First-principles data

- Nb5Al3 (I4/mcm), (101) surface, 4.5 Å film: vdW-DF3-opt2 calculated energy band gap 0.00 eV
- Ni3Pd3InSn (No. 6): r²SCAN avg. distance from Ni to its 12 NNs 2.724 Å, avg. distance from Pd to its 12 NNs 2.736 Å
- FeCo5Ni6 (No. 71): r²SCAN average volume per atom 10.7 Å³ per atom
- wurtzite gallium mononitride, Se incorporated on the Ga sublattice (Se_{Ga}), sublattice concentration 1/18: PBEsol+U+SOC total magnetic moment per cell 0.997 μ_B, maximum atom-resolved spin moment 0.291 μ_B, maximum magnitude of the site-projected orbital moment 0.013 μ_B
- Sc5Co2Au (No. 69), neutral Co-on-Au antisite defect (Co_{Au}), 32-atom host supercell: GGA-PBEsol density of states N(E) averaged over approximately E_F ± 0.4 eV 1.010 states/eV per atom
- MgAuZn2 (No. 119), (100) surface, 12.2 Å thin film: TM work function 4.18 eV
- ordered Sr0.5Ca0.5Ag, (110) film, approximately 11 Å thick: r²SCAN work function 2.61 eV
- CaIrAl4Si2 (P4/mmm), Mg substituting for Ca, 1 in 4: r2SCAN+SOC energy of substitution 2.20 eV
- ordered Cu2GeTe2.5Se0.5 (No. 1): MACE-MPA-0 (machine-learned potential) bulk modulus 44 GPa
- ZrTi4NbN6 (No. 156), neutral missing Ti atom (v_{Ti}) (site 3 of 4), 48-atom host supercell: r²SCAN (remark: doubtful: the cells may differ in a second way, such as a distortion that only some of them made, so their differences needn't come from the stated change) largest atomic shift in the host crystal 0.125 Å
- BaBe2ZnB2O6F2 (No. 147), N incorporated on the O sublattice (N_{O}), 5.56% N doping: GW (G0W0@r2SCAN) (remark: doubtful) calculated widest DOS gap near the Fermi level E_F 3.928 eV
- AcHgO6I (P312), neutral Hg interstitial, 27-atom cell: HSE calculated widest DOS gap near the Fermi level E_F 1.752 eV, calculated energy separation between the highest filled and lowest empty states 1.752 eV